1. hcp Cu(0001) slab in P63/mmc, hexagonal, 6.2 Å film: r2SCAN (remark: doubtful) mean density of states in a window of roughly ±0.2 eV centred on EF 0.337 states/eV per atom
2. HfZrZn in I4mm: PBE mean density of states in a window of roughly ±0.2 eV centred on EF 0.889 states/eV per atom, Fermi-surface average of vF 3.484 10⁵ m/s
3. face-centered cubic Co(1 1 0) slab, 5.0 Å film: LDA mean density of states in a window of roughly ±0.2 eV centred on EF 1.147 states/eV per atom, spin polarization near EF -65.76 %, maximum site-projected spin moment 1.788 μB
4. tetragonal ScNi2Si2(1 0 0) slab in I4/mmm, tetragonal, 7.6 Å film: PBEsol mean density of states in a window of roughly ±0.2 eV centred on EF 0.719 states/eV per atom
5. CoGa2 in P4/mmm: vdW-DF-cx mean density of states in a window of roughly ±0.2 eV centred on EF 0.468 states/eV per atom, Fermi-surface average of vF 4.909 10⁵ m/s
6. S phase (MgCuAl2), (0 0 1) surface, 3.6 Å film: LDA mean density of states in a window of roughly ±0.2 eV centred on EF 0.819 states/eV per atom
7. 3R-CaSi2 in R-3m, (11-20) surface, 9.5 Å film: WC mean density of states in a window of roughly ±0.2 eV centred on EF 0.478 states/eV per atom
8. WC-type MoN(11-20) slab in P-6m2, hexagonal, 10.0 Å film: r2SCAN mean density of states in a window of roughly ±0.2 eV centred on EF 0.472 states/eV per atom
9. orthorhombic PtSi(0 1 0) slab, 5.4 Å film: PBE mean density of states in a window of roughly ±0.2 eV centred on EF 0.406 states/eV per atom
10. monoclinic NbWSe4 in Cm, monoclinic, 2D form, 1 layer: vdW-DF-cx mean density of states in a window of roughly ±0.2 eV centred on EF 0.604 states/eV per atom
11. rhombohedral NiCu2Al(11-20) slab in R-3m, rhombohedral, 5.2 Å film: r2SCAN mean density of states in a window of roughly ±0.2 eV centred on EF 0.718 states/eV per atom
12. omega-Ti(11-20) slab, 6.8 Å film: PBEsol mean density of states in a window of roughly ±0.2 eV centred on EF 1.875 states/eV per atom
13. orthorhombic FePdNi in Imm2, orthorhombic: PBEsol mean density of states in a window of roughly ±0.2 eV centred on EF 0.729 states/eV per atom, Fermi-surface average of vF 3.721 10⁵ m/s, spin polarization near EF -57.07 %, maximum site-projected spin moment 2.854 μB
14. trigonal TiCrAlC(10-10) slab in P-3m1, trigonal, 10.3 Å film: PBE (remark: doubtful) mean density of states in a window of roughly ±0.2 eV centred on EF 0.896 states/eV per atom
15. orthorhombic IrCo5(0 1 0) slab in Cmmm, orthorhombic, 10.5 Å film: PBEsol mean density of states in a window of roughly ±0.2 eV centred on EF 1.496 states/eV per atom, spin polarization near EF -33.27 %, maximum site-projected spin moment 1.760 μB
16. hexagonal HfZrN2(11-20) slab in P-6m2, hexagonal, 4.8 Å film: WC mean density of states in a window of roughly ±0.2 eV centred on EF 0.631 states/eV per atom
17. trigonal PdNiBi2(11-20) slab in P-3m1, trigonal, 6.4 Å film: PBE mean density of states in a window of roughly ±0.2 eV centred on EF 0.879 states/eV per atom
18. rammelsbergite (NiAs2) in Pnnm, orthorhombic: r2SCAN mean density of states in a window of roughly ±0.2 eV centred on EF 0.373 states/eV per atom
19. BaNi2P2 in I4/mmm: LDA mean density of states in a window of roughly ±0.2 eV centred on EF 0.736 states/eV per atom
20. hcp Li(0001) slab in P63/mmc, hexagonal, 12.7 Å film: rSCAN mean density of states in a window of roughly ±0.2 eV centred on EF 0.488 states/eV per atom
21. Rh3Si2 in P-3m1, (0001) surface, 15.1 Å film: PBEsol mean density of states in a window of roughly ±0.2 eV centred on EF 0.452 states/eV per atom
22. VWC in Pmn21, (100) surface, 5.9 Å film: PBE mean density of states in a window of roughly ±0.2 eV centred on EF 0.903 states/eV per atom
23. tetragonal Nb3MoCN2(1 0 0) slab in I4mm, tetragonal, 6.5 Å film: PBEsol (remark: doubtful) mean density of states in a window of roughly ±0.2 eV centred on EF 0.596 states/eV per atom
24. monoclinic Pd2Au3Ag(1 0 0) slab in C2/m, monoclinic, 11.6 Å film: r2SCAN (remark: doubtful) mean density of states in a window of roughly ±0.2 eV centred on EF 0.387 states/eV per atom